Simulation summary

nickel chromate (P2/c, #13) by r²SCAN+rVV10 → theoretical density 5.24 g cm⁻³, ΔE vs. competing phases 130 meV atom⁻¹, cohesive energy per atom 4.90 eV per atom
La2Ge2I (P63/mmc) by r²SCAN+rVV10 → theoretical density 6.37 g cm⁻³, ΔE vs. competing phases 121 meV atom⁻¹, cohesive energy per atom 4.68 eV per atom, DOS at E_F 0.32 per eV per atom
platinum pyrophosphate (P2₁/c, #14) by r²SCAN → theoretical density 5.02 g cm⁻³, ΔE vs. competing phases -101 meV atom⁻¹, cohesive energy per atom 5.00 eV per atom [measured: PtP2O7 (phase not stated): density 4.85 g/cm³]
CaLu₂Pd₃ (P4/mmm, #123) by r²SCAN → theoretical density 9.51 g cm⁻³, ΔE vs. competing phases -3 meV atom⁻¹, cohesive energy per atom 4.72 eV per atom, DOS at E_F 0.53 per eV per atom
GaThN (P4/nmm) by r²SCAN+rVV10 → theoretical density 7.99 g cm⁻³, ΔE vs. competing phases 101 meV atom⁻¹, cohesive energy per atom 5.92 eV per atom, DOS at E_F 0.29 per eV per atom
Sc₂NH (R3̄m, #166) by GGA-PBE → theoretical density 3.70 g cm⁻³, ΔE vs. competing phases 64 meV atom⁻¹, cohesive energy per atom 5.09 eV per atom, DOS at E_F 0.63 per eV per atom
Ca₄TiN₄ (P1̄, #2) by r²SCAN → theoretical density 3.11 g cm⁻³, ΔE vs. competing phases -51 meV atom⁻¹, cohesive energy per atom 4.93 eV per atom
Nb₂AlB₂ (Cmmm, #65) by r²SCAN → theoretical density 6.44 g cm⁻³, cohesive energy per atom 6.34 eV per atom, DOS at E_F 0.678 per eV per atom
Ba₄MoO₄(PO₄)₂ (P3̄m1, #164) by r²SCAN → theoretical density 5.03 g cm⁻³, ΔE vs. competing phases 49 meV atom⁻¹, cohesive energy per atom 5.85 eV per atom
lithium zinc arsenide (P4/nmm, #129) by r²SCAN → theoretical density 4.69 g cm⁻³, ΔE vs. competing phases 75 meV atom⁻¹, cohesive energy per atom 2.52 eV per atom [measured: LiZnAs (zincblende, F-43m): density 4.58 g/cm³]
Pb₂OBr₂ (Ibam, #72) by r²SCAN+rVV10 → theoretical density 7.12 g cm⁻³, ΔE vs. competing phases 28 meV atom⁻¹, cohesive energy per atom 3.58 eV per atom
TiCoB (P6̄2m, #189) by r²SCAN → theoretical density 6.44 g cm⁻³, ΔE vs. competing phases 17 meV atom⁻¹, cohesive energy per atom 5.88 eV per atom, DOS at E_F 0.27 per eV per atom